Simulation summary

[DFT-r2SCAN] Ba₂ZnSn (P2₁/m, monoclinic): reflectance (450 nm) = 43 %, reflectance (550 nm) = 42 %, reflectance (633 nm) = 43 %, reflectance (650 nm) = 43 %
[r2SCAN+rVV10] CaBiO₂(NO₃) (Imm2, orthorhombic): mean electron effective mass = 1.10 electron masses
[DFT-r2SCAN] Nb₂RuAu (I4/mmm, tetragonal): permittivity at 633 nm (ε1) = -5.2, permittivity at 633 nm (ε2) = 36
[DFT-r2SCAN] Sr₂Zn₃SnGe₄ (P-4m2, tetragonal): resistivity times mean free path along worst axis = 869 ×10⁻¹⁶ Ω m²